Computed values

HSE run on wurtzite AlN, Zr–N complex (Zr_Al–N_i), charge -1, spin 1/2, about C1 symmetry, nucleus: Zr with 5 N at 2.04 to 2.13 Å, part of the defect, 2.04 Å from the atom with the most spin (remark: this charge is never the stable one) finished: ⁹¹Zr quadrupole coupling constant C_Q = -48.3 MHz, asymmetry parameter of the electric-field-gradient (EFG) tensor = 0.34, local spin population from Voronoi analysis = -0.009 electrons, PAW-sphere s spin population of the atom = -0.003 electrons, d-orbital spin population in the atom's PAW sphere = -0.004 electrons, atomic f spin population ρ_f (PAW sphere) = 0.001 electrons
PBEsol on HSE06 geometries run on 4H-SiC (P63mc), Si on C's site next to Ti on Si's site, 4H polytype, charge -1, spin 1/2, on the quasi-cubic site of C and the quasi-cubic site of Si, about Cs symmetry, nucleus: Ti with 4 C at 1.98 to 2.36 Å and 3 Si at 2.35 to 2.64 Å, part of the defect and with the most spin (remark: transition-metal guests' couplings missed their lab check; the orbital term is left out, and may be large) finished: A_dip(⁴⁷Ti) (A∥ = A_iso + 2A_dip) = 6.33 MHz
GGA-PBEsol run on β-Si3N4(10-10) with surface densities of 4.5 nm⁻² for NH2 and 4.5 nm⁻² for NH, band of the antisymmetric N-H stretch of hydrogen-bonded NH2 bonded to Si (2 modes per cell) at the reacting site before the step N-H* + SiMe3(NMe2) → N-SiMe3* + HNMe2, in-plane cell area of 1.3 nm² finished: mean length of the bonds involved in the stretch = 1.027 angstrom
r²SCAN run on Al substituting for Co at the B20 CoSi(001)/Ti-terminated TiN(111) coincidence interface, substitutional solute on the Co sublattice at 1.0 Å from the interfacial plane, 1.15 nm² per solute, 6:15 supercell matching, rotation 0°, in-plane strain in TiN of 1.5% and -2.4% (remark: not checked against measurements; an idealized interface, with no sites tried inside the TiN; r2SCAN probably overstates its magnetism; the host has moments that may be an artifact; the interface was relaxed in a higher electronic state) finished: impurity segregation energy with respect to a substitutional lattice site in bulk CoSi (negative if bound) = -0.47 eV
HSE06 band edges on the r2SCAN+rVV10 line-up run on CoSi2(001)/Pca2_1-Hf0.5Zr0.5O2(001)/CoSi2(001) junction in short circuit with Co termination of both electrodes, 8 cation planes across the film, ordered alloy configuration, misfit taken up by straining the fluorite-type CoSi2, abrupt single-domain approximation, P measured from cubic fluorite (remark: this method missed its lab check; the electrode is strained by up to 5.1%) finished: hole Schottky barrier height with polarization pointing toward the interface = 2.34 eV
r2SCAN molecular dynamics run on aminated m-HfO2(001) with 3.8 NH2 and 3.8 OH per nm², all in bridging positions, recoil ejection of H from the surface, 1.06 nm² slab at 0 K, outermost H with 1 bond to substrate N, launched at 5.673 eV along the outward normal, single run finished: restoring force on H at 1.75 fs = 5.07 eV/Å, restoring force on H at 4.16 fs = 2.87 eV/Å, restoring force on H at 7.81 fs = 1.02 eV/Å, restoring force on H at 13.73 fs = 0.24 eV/Å, restoring force on H at 20.73 fs = 0.03 eV/Å, restoring force on H at 28.01 fs = 0.01 eV/Å
r²SCAN run on cubic BaF2 (Fm-3m), CaF2-type, under uniaxial tensile stress along [100] finished: length of the most stretched F–F bond at 12.5% tensile strain = 3.484 angstrom, length of the most stretched F–F bond at 15% tensile strain = 3.562 angstrom
LC-ωPBE-D3(BJ)/SMD//B3LYP-D4 with no outer waters run on the aqueous equilibrium [Ru(OH)4(H2O)2] + C3H4O4 ⇌ [RuO(C3H2O4)(H2O)3] + 2 H2O, ligand, in any protonation state: malonate (remark: not checked against measurements, and ωB97M-V/SMD's mean absolute error on binding constants is 9.3 log units) finished: log_10 K (25 °C) = 10.8
ωB97M-V/SMD//B3LYP-D4 run on the aqueous cleavage of the Ga-O bond of GaCl2(H2O)-OGa(OH)2(H2O) (a cluster model of Ga2O3) by H3PO4, 3 further explicit waters, etchant at 1 mol/L, a path on which the metal first binds the new group (remark: this method missed its lab check; a structure keeps a stray imaginary mode; includes the metal's uptake of water; the metal may hold too few waters; forms with a further bridge, which can be much lower, were left out) finished: G(intermediate) − G(separated reactants) at 25 °C (bond intact, new non-aqua ligand on the metal) = -30.0 kJ/mol
r²SCAN run on amorphous In-Ga-Zn oxide (In:Ga:Zn = 1:1:2), O atom (bonded to 2 Ga and 1 Zn; to 1 In, 2 Ga and 1 Zn without the defect; 3.02 Å from the defect) at interstitial H (charge -1; as a hydroxyl; nearest metals Ga at 2.3 Å, Zn at 2.5 Å, Ga at 2.5 Å, Ga at 2.8 Å and Zn at 3.0 Å) (remark: not checked against measurements; a learned potential made the glass; metals trap two of the electrons, and in HSE06 such forms are almost never as stable as charge +1; includes a lasting rearrangement of the glass; without the cell's charged background, about 0.2 eV higher per unit of positive charge; with the core hole its sign may differ) finished: O 1s BE shift (initial state only) vs. mean O BE of the defect-free film = -0.27 eV, ΔE_B(O 1s, initial state) with respect to the same site in the defect-free cell = -0.47 eV
HSE run on regular Si-Si bond with added H and OH near the interface of Si4O5N2 on Si(001), 0.1 Å from interface 2 on the amorphous Si4O5N2 side (remark: one site in one model; its depth differs with its charge) finished: total spin magnetic moment (q = 0) = 0.00 μ_B
DD-r2SCAN run on CuAu-type InGaAs2, S–vacancy complex (SAs–VGa), chemically ordered alloy, most stable configuration at every charge state (remark: not checked against measurements) finished: relaxation volume of the defect with charge -2, electron chemical potential at the VBM = -15.1 Å3, ΔV_rel (q = -2, E_F = E_C) = -47.0 Å3, ∂E^f/∂ε_biax, (001) plane, tensile ε > 0, q = -2, E_F = VBM = 96 meV/%, strain coefficient of the formation energy (tension positive) for uniaxial loading along [100] of the tetragonal cell with free lateral relaxation, most negative or least positive over orientations, charge -2, Fermi level at E_V = 34 meV/%, maximum strain derivative of the defect formation energy over orientations, uniaxial tension along [100] of the tetragonal cell, charge state -2, Fermi level at the VBM = 60 meV/%